Calculated properties

CsCl-type CsI [Pm-3m], at 2 GPa by PBE0@PBE -> computed electronic band gap 5.7 eV; vs experiment: CsI (B2 (CsCl type), Pm-3m): band gap = 6.4 eV (at zero pressure)
Hf3ZrCP3 [Amm2, #38] by DFT-PBE -> density 9.040 g/cc, average nearest-neighbour interatomic distance 2.462 angstrom, lattice parameter along the a axis 3.573 angstrom, b-axis lattice constant 7.330 angstrom, c lattice constant 10.26 angstrom, average P-site bond length (6 nearest neighbors) 2.625 angstrom
ordered Ga0.5Al0.5N [P3m1, #156] by DFT-PBEsol -> computed electronic band gap 2.8 eV
BeAl2S4, free-standing 2D crystal by SCAN -> valence band maximum below the vacuum level 5.4 eV
SrAg2Si2 [I4/mmm, #139], biaxially strained by +2% in the (001) plane, cell otherwise fixed by DFT-PBEsol -> lowest optical phonon frequency at Γ (imaginary shown as negative) 79.55 1/cm
ε1-Cu3Ge [Pmmn, #59], strained +3.6% in shear between [001] and [100] by PET-OMat-S (machine-learned potential) -> strain-induced change in total energy 2.297 meV atom⁻¹, stress in shear 1.619 GPa
HfSnTi2O8 [P2] by DFT-PBEsol (remark: doubtful) -> direction-averaged hole mass mh (harmonic mean) 2.621 m₀
ordered Cd0.25Zn0.75Te [P3m1, #156], under uniaxial strain of +1.5% in the [0001] direction, other dimensions fixed by Stillinger-Weber (force field) -> strain-induced change in total energy 1.583 meV atom⁻¹, uniaxial stress (tension positive) 1.148 GPa
HfSnS4 [P-3m1, #164] by HSEsol -> computed electronic band gap 1.6 eV
Sn4PtTe10 [P-3m1, #164], under 2 GPa by rev-vdW-DF2 -> lattice parameter along the a axis 4.185 angstrom, c lattice constant 28.43 angstrom, density 7.495 g/cc, average nearest-neighbour interatomic distance 2.954 angstrom, minimum first-shell distance around Pt 2.740 angstrom, largest Pt–ligand distance in the first coordination shell 2.740 angstrom
Pb3MgSnS5 [I4mm], +1% biaxial strain in the (100) plane by DFT (LDA) (remark: doubtful: the gap is so narrow that the bands may be crossed or inverted) -> computed electronic band gap 0.1 eV
GaY2N3 [P3m1, #156] by DFT-PBEsol -> cell volume per atom 16 Å3/atom
Fe5Co3 [Im-3m, #229], (111) biaxial strain, ε = +1.5% by DFT-PBEsol -> lattice parameter along the a axis 5.645 angstrom, density 8.425 g/cc, average nearest-neighbour interatomic distance 2.406 angstrom, minimum first-shell distance around Fe 2.406 angstrom, largest Fe–ligand distance in the first coordination shell 2.457 angstrom, out-of-plane strain ε⊥ for the (111) orientation -0.855 %
VS2 [P-3m1, #164] by optB88-vdW -> bulk modulus B 50 GPa
C [Fd-3m], at 2 GPa by GW (G0W0@PBE) -> computed minimum vertical band gap 7.378 eV; vs experiment: C (diamond, Fd-3m) at ambient pressure: smallest direct gap = 7.2 eV (298 K)
CoFe [Cmmm] by DFT-r2SCAN (remark: doubtful: it includes the strain energy of another functional's geometry) -> ΔHf -0.1 eV per atom
W2MoReS8 [Cm, #8] by GFN1-xTB (tight binding) -> computed electronic band gap 0.0 eV
AlB3N4 [P-6m2, #187], under 1 GPa by PBE+D3(BJ) -> cell volume per atom 10 Å3/atom
anti-CdCl2-type Cs2O [R-3m] by DFT-r2SCAN -> electron effective mass m* 0.38 m₀
CuAuRe2O8 [I-4, #82] by revPBE -> computed electronic band gap 0.8 eV
ordered In0.75Al0.25Sb [Cm, #8], (010) biaxial strain, ε = +2% by DFT-r2SCAN -> strain-induced change in total energy 7.679 meV atom⁻¹, ⟨σ∥⟩ (tension positive) 1.786 GPa
CaHfO2Se [Amm2, #38], under 10 GPa by vdW-DF-cx -> computed electronic band gap 2.0 eV
YTlO3 [R32] by DFT-r2SCAN -> cell volume per atom 15 Å3/atom
InGa2N2Sb [Imm2, #44] by r2SCAN+rVV10 -> density of electronic states g(E) within roughly 0.2 eV on either side of the Fermi level 0.165 states/eV per atom
TaSiCSn [Pmm2, #25] by DFT-PBE -> lowest optical phonon frequency at Γ (imaginary shown as negative) 74.79 1/cm
CoAg [P3m1], -1.5% biaxial strain in the (0001) plane by DFT-PBEsol -> lattice parameter along the a axis 2.641 angstrom, c lattice constant 8.897 angstrom, density 10.31 g/cc, average nearest-neighbour interatomic distance 2.505 angstrom, minimum first-shell distance around Ag 2.641 angstrom, largest Ag–ligand distance in the first coordination shell 2.945 angstrom
Ge9SnSi2 [Cm, #8], under uniaxial strain of +4.5% in the [010] direction, other dimensions fixed by DFT-PBEsol -> strain-induced change in total energy 18.23 meV atom⁻¹, uniaxial stress (tension positive) 5.323 GPa
Na2TaNbO6 [Fm-3m], +2% uniaxial strain along [110] by MACE-MPA-0 (machine-learned potential) -> cell volume per atom 13 Å3/atom
InB2N3 [Fmm2] by rev-vdW-DF2 -> ΔHf -0.6 eV per atom
In8SeSTe6 [Cmm2], at 4.5 GPa by r2SCAN+rVV10 -> cell volume per atom 27 Å3/atom
WZ GaAs by GW (G0W0@PBE) -> computed electronic band gap 1.3 eV; vs experiment: GaAs (F-43m): band gap = 1.43 eV (bulk)
Sc2InGaO6 [Cm, #8] by DFT-PBEsol -> ΔHf -2.6 eV per atom